Ce2Pd4CuGa3 (space group P-4m2); DFT (PBEsol); degree of spin polarisation around E_F: 51.05 %; maximum spin magnetic moment on a single atom: 0.582 Bohr magnetons
NbMoAgAl5 (space group Pmm2); hybrid DFT (HSE06); lowest optical phonon frequency at Γ (imaginary shown as negative): 109.0 cm^-1
Cr3AgO8 (space group C2/m); DFT (r2SCAN) (remark: doubtful: it includes the strain energy of another functional's geometry); ΔE_f: -1.68 eV atom⁻¹
Ca2TeSe2 (space group I4/mmm); DFT-LDA; volume: 25.7 Å³/atom
HfCrRuAl (space group F-43m), tetrahedral magnetic structure; DFT (r2SCAN); magnetic moment per atom: 0.00 μB/atom
Ba2SrFe3O9 (space group P-3m1); HISS; maximum spin magnetic moment on a single atom: 3.852 Bohr magnetons
AuAg2Sn4 (space group C2/m), under biaxial strain of -3% in the (001) plane; HSE12s; density of states N(E) averaged over approximately E_F ± 0.2 eV: 0.328 states/eV per atom
Cd2Sn2SiO8 (space group C2/m), at a pressure of 2.5 GPa; MACE-MPA-0 (machine-learned potential); volume: 13.0 Å³/atom